DFT results

- a-InGaZnO4 model prepared by cooling at 3 K/ps, O atom (bonded to 2 Ga and 2 Zn; 3.10 Å from the defect) at an O vacancy holding two H (charge +2; as one H on metal and a hydroxyl; the missing O was bonded to 1 In, 1 Ga and 1 Zn; nearest metals In at 2.0 Å, Ga at 2.0 Å, Zn at 2.5 Å, Zn at 2.9 Å and Ga at 2.9 Å): DFT (r2SCAN) (remark: such values missed their lab check; a learned potential made the glass) ¹⁷O quadrupolar coupling constant C_Q 3.14 MHz, asymmetry parameter of the nuclear quadrupole interaction 0.36